Calculated properties

Task: estimate the r2SCAN result for the (1 1 1) surface of monoclinic Ti4N (space group C2/m, no. 12).
Answer: workfunction 4.02 eV

Task: estimate the HSE06 result for rhombohedral HgInAsSe (space group R3m, no. 160).
Answer: theoretical bandgap 0.20 eV

Q: What does r2SCAN give for PbSnO4 (space group I-4)?
A: The calculated density is 5.10 g/cm3, the decomposition energy (negative if stable) is 433 meV atom⁻¹ and the cohesive energy of the solid is 3.89 eV/atom.

Task: estimate the r2SCAN result for beta-Be(OH)2.
Answer: calculated density 1.96 g/cm3, decomposition energy (negative if stable) -8 meV atom⁻¹ and cohesive energy of the solid 4.64 eV/atom
Measurements on it find a density of 1.92 g/cm³ (298 K) and a cohesive energy of 517.98 kcal/mol (single crystal, atomization enthalpy at 298.15 K).